MACE-MPA-0 (machine-learned potential) run on Al3B2P3As2 (R3m), +1.5% biaxial strain in the (0001) plane, other dimensions held finished: wavenumber of the lowest-lying optical phonon at the Brillouin zone centre (negative if imaginary) = 66.28 cm⁻¹
PET-MAD-S 1.6 (machine-learned potential) run on B4InN3P2 (#44) finished: wavenumber of the lowest-lying optical phonon at the Brillouin zone centre (negative if imaginary) = -184.1 cm⁻¹